Simulation summary

compound & symmetry & system & functional & remark & result \\
\hline
amorphous In-Ga-Zn oxide (In:Ga:Zn = 2:3:1) & - & O atom (bonded to 1 In and 2 Ga; 3.48 Å from the defect) at an O vacancy (charge +2; the missing O was bonded to 2 Ga and 1 Zn; nearest metals Ga at 1.7 Å, Ga at 2.3 Å, Zn at 2.5 Å, Ga at 3.4 Å and Zn at 3.7 Å) & LAK on r2SCAN geometries & such values missed their lab check; a learned potential made the glass; includes a lasting rearrangement of the glass & quadrupole coupling C_Q of ¹⁷O -3.85 MHz \\
PtAl$_{2}$ & Fm$\bar{3}$m & Zn-on-Al substitution (Zn$_{Al}$), rich limits from the elemental reference phases or the onset of spontaneous vacancy formation, neglecting secondary compound phases & r²SCAN & not checked against measurements & solution energy (Pt-rich, Zn from bulk Zn) -0.61 eV; solution energy (Al-rich, Zn from bulk Zn) 0.84 eV \\
Ga$_{2}$O$_{3}$ in the amorphous phase & - & O atom (bonded to 3 Ga; 2.67 Å from the defect) at interstitial H (charge -1; as H on metal; nearest metals Ga at 1.6 Å, Ga at 1.8 Å, Ga at 2.8 Å, Ga at 2.9 Å and Ga at 3.0 Å) & r²SCAN & such values missed their lab check; a learned potential made the glass; usually not the lowest form at this charge & quadrupole coupling C_Q of ¹⁷O 3.48 MHz; field-gradient asymmetry η 0.54 \\
the gas-phase ligand exchange Mo(CH3)Cl4 + Al(CH3)3 → Mo(CH3)2Cl3 + Al(CH3)2Cl & - & - & transition-state theory with Eckart tunneling on r2SCAN-D4//ωB97X-D3(BJ) & not checked against measurements; in ωB97M-V at 300 °C it's limited by collisions, so only an upper bound; overstated, as the saddle lies below the reactants & log10 of the rate constant in cm³ molecule⁻¹ s⁻¹ (100 °C, high-pressure limit) -9.5; log10 of the rate constant in cm³ molecule⁻¹ s⁻¹ (200 °C, high-pressure limit) -9.7; log10 of the rate constant in cm³ molecule⁻¹ s⁻¹ (300 °C, high-pressure limit) -10.5; log10 of the rate constant in cm³ molecule⁻¹ s⁻¹ (400 °C, high-pressure limit) -11.1 \\
alpha-Al$_{2}$O$_{3}$ & R$\bar{3}$c & Hf–Ca complex (Hf$_{Al}$–Ca$_{Al}$), charge -1, spin 1/2, about C3 symmetry, nucleus: Al with 6 O at 1.85 to 1.98 Å, 5.12 Å from the atom with the most spin, mean of 3 alike & DD-PBE0 on HSE06 geometries & - & quadrupole coupling eQVzz/h of ²⁷Al 2.34 MHz; net spin on the atom (in its Voronoi cell) 0.001 electrons \\
perovskite BaTiO$_{3}$/BaSnO$_{3}$ (110) superlattice & - & 2 and 2 cation planes in turn, stress-free, space group Pma2 & r2SCAN+rVV10 & not checked against measurements & effective coordination number of Ti 5.2; largest displacement of Ti from its ideal site 0.17 Å; mean bond length of Sn 2.059 Å; shortest bond of Sn 2.051 Å; effective coordination number of Sn 6; largest displacement of Sn from its ideal site 0.05 Å \\
the gas-phase oxidative addition W(CO)5 + HBr → WHBr(CO)5 & - & - & r2SCAN-D4//ωB97X-D3(BJ) & the same calculation in ωB97M-V missed its lab check on transition metals' reaction enthalpies; the path may end in a higher isomer of the product & reaction enthalpy at 298 K -104.0 kJ/mol \\
Cr monomer on Ru(0001) & - & - & r2SCAN+rVV10 & this method missed its lab check on barriers; functionals disagree on its spin & hopping diffusion barrier in the easiest direction 0.161 eV \\